Calculated properties

DFT-r2SCAN run on (10-10)-oriented hexagonal LiCu2Sn surface (P63/mmc) finished: work function Φ = 3.28 eV
DFT-r2SCAN run on rhombohedral CuGa (R3) finished: E_f = -0.03 eV/atom
DFT-HSE06 run on CsCuGeSe3 (P4212) finished: computed E_g^dir = 2.21 eV, theoretical density = 4.18 g/cm^3, decomposition energy ΔE_d (compound minus competing phases) = 23 meV per atom
DFT-r2SCAN run on rhombohedral Ba2Hf7O16 (R-3) finished: E_f = -3.70 eV/atom
anisotropic Eliashberg theory in r2SCAN run on tetragonal AlB2 (aluminium diboride) (I41/amd) finished: anisotropic Eliashberg T_c (r2SCAN, with any spin-orbit correction) = 0.7 K
DFT-r2SCAN run on orthorhombic GaAlTiO5 (Amm2) finished: static ε_r = 18.4
phonons alone in PBEsol, with the spins held in order, at 300 K run on orthorhombic Co3B (tricobalt boride) (Cmcm) finished: phonon-limited electrical resistivity at room temperature = 12.48 μΩ-cm, electronic mean free path ℓ (300 K, phonon scattering only) = 11.1 nm; vs lab value: Co3B (Pnma): resistivity = 28 μΩ cm (298 K)
DFT-r2SCAN run on (011)-oriented orthorhombic RbWSbO6 surface (Ima2) (remark: may be polar) finished: surface energy σ = 0.96 J/m²
DFT-r2SCAN run on FeSi (Pm-3m) finished: average volume per atom = 10.1 Å3/atom
DFT-r2SCAN run on cubic SrNiH3 (Pm-3m) finished: B_0 = 88 GPa
r2SCAN+rVV10 run on Tl3InSe3 (P-1) finished: E_f = -0.55 eV/atom
DFT-PBEsol run on tetragonal ScSiSe (P4/nmm) finished: computed electronic band gap = 0.00 eV
DFT-r2SCAN run on tetragonal WOBr4 (tungsten tetrabromide oxide) (I4), (110) surface plane finished: ionization potential = 7.22 eV
r2SCAN, from the Fermi surface run on Ti3InN (Pm-3m) finished: direction-averaged plasma frequency = 1.00 eV
DFT-r2SCAN run on cubic MgAgAs (F-43m) finished: theoretical density = 5.56 g/cm^3, decomposition energy ΔE_d (compound minus competing phases) = 57 meV per atom, energy of cohesion = 2.87 eV/atom, electronic density of states at the Fermi level N(E_F) = 0.00 per eV per atom
DFT-HSE06 run on orthorhombic NaPrSnSe3 (Imm2) (remark: 4f levels left out) finished: computed electronic band gap = 1.67 eV
DFT-r2SCAN run on Al3AsS6 (P63) finished: average volume per atom = 24.8 Å3/atom
Boltzmann equation in PET-MAD, on a structure that the potential relaxed and DFT didn't run on tetragonal CaHfV2O8 (I-4), temperature: 300 finished: mean phonon thermal conductivity κ_ph at room temperature from the Peierls-Boltzmann equation with a learned interatomic potential = 4.08 W/mK, largest eigenvalue of the κ_l tensor at room temperature (MLIP + BTE) = 4.62 W/mK, lattice thermal conductivity along the least conductive direction at room temperature (BTE, machine-learned potential) = 2.99 W/mK, κ_L anisotropy (max/min) at room temperature from the phonon BTE with an ML potential = 1.54, average lattice thermal conductivity without isotope scattering at room temperature from the Boltzmann transport equation with a machine-learned interatomic potential = 4.09 W/mK, average phonon linewidth as a percentage of frequency at room temperature from a BTE calculation with a machine learning potential (MLP) = 2.18 %
DFT-HSE06 run on tetragonal GaN (gallium mononitride) (P42/mnm) finished: computed E_g^dir = 3.16 eV, computed fundamental gap including spin–orbit effects = 3.15 eV; vs lab value: GaN (2H, P63mc): band gap = 3.4 eV; GaN (wurtzite, P63mc): band gap = 3.42 eV
DFT-HSE06 run on orthorhombic LaMoO3 (Pnma) finished: net magnetization = 0.00 μB/atom
DFT-r2SCAN run on Nb4C3N (Pm-3m) finished: E_f = -0.76 eV/atom
r2SCAN+U run on Li2Mn2OF6 (P-1) (remark: the magnetic order is undecided) finished: net magnetization = 0.73 μB/atom
DFT-r2SCAN run on tetragonal La3Cu2O4Se2 (I4/mmm), spin-orbit: if heavy finished: ρ(300 K) for 8 nm × 8 nm wire (r2SCAN, SOC-corrected where applicable) = 90.1 μΩ-cm
DFT-HSE06 run on tetragonal In3Ga3As2P4 (I-42d) finished: computed E_g^dir = 1.54 eV